Within DFT-PBEsol, Cu₂Mo₂O₇ (P1̄) is found to have a conduction-band effective mass of 2.28 m_0.